When tetragonal Zr3Si (P42/n) (at 600 K) is calculated with r2SCAN meta-GGA, the median phonon mean free path for heat conduction is 27 nm, the median phonon group velocity (heat-carrying modes) is 2.9 km s⁻¹ and the median τ of heat-carrying phonons is 9.4 ps.